compound	symmetry	theory	volume per atom [Å^3/atom]
Sn3Pb5	P-43m	DFT (LDA)	35.6